DFT results

Task: estimate the PBEsol on r²SCAN+rVV10 geometries result for an isolated slab with 8 metal-atom layers built from bulk P42/nmc ZrO2 in the (100) orientation (indices based on a 3.6 × 3.6 × 5.2 Å unit cell, 1×2 in-plane supercell, no adsorbates) (remark: not checked against measurements; it may have no barrier to the lower form; only metastable).
Answer: surface energy (mean of both faces) 1.46 J/m², energy relative to the bulk monoclinic (P21/c) phase 506.1 meV per cation and magnitude of the difference between its faces' vacuum levels 0.39 eV

Q: What does harmonic transition-state theory on RPBE//rev-vdW-DF2 give for the reaction Ru(EtCp)(dmpd)* → Ru(cyclo[C(CHCH3)CHCHCHCH])(dmpd)* + H* on Ru(0001) precovered with 5.0 H per nm² (1.59 nm² cell, dmpd: 2,4-dimethylpentadienyl) (remark: the search may have missed a lower arrangement of the layer; any barrier to entering the layer is left out; may be too fast, as any rise to the separated fragments isn't counted)?
A: The log10 of the reaction probability per collision from the gas (300 °C, if the layer doesn't block it) is -15.3.